Q: What does DFT-r2SCAN give for Fe2 H6 N2 O3 in R32, #155?
A: The magnetization M is 0.0 Bohr magnetons per atom.

Q: What does r²SCAN+U give for Ca2 Fe3 La1 O8 in Pmc21, #26?
A: The crystal density is 4.94 g cm⁻³ and the energy relative to the most stable decomposition products is -3 meV atom⁻¹.